* full-Heusler LiIrGa2: DFT (LDA) bulk elastic modulus 150 GPa
* KNa2BiTe3 [P213]: DFT (r2SCAN) bulk elastic modulus 16 GPa